Crystal  System  Functional  Remark  Quadrupole coupling C_Q of ⁷¹Ga [MHz]
In-Ga-Zn oxide (amorphous, 2:3:1 metal atomic ratio)  Ga atom (bonded to 4 O; 2.87 Å from the defect) at interstitial H (charge -1; as a hydroxyl; nearest metals Zn at 2.4 Å, Zn at 2.5 Å, In at 2.6 Å, Ga at 2.9 Å and Ga at 3.3 Å)  LAK on r2SCAN geometries  such values missed their lab check; a learned potential made the glass; metals trap two of the electrons, and in HSE06 such forms are almost never as stable as charge +1; includes a lasting rearrangement of the glass  19.4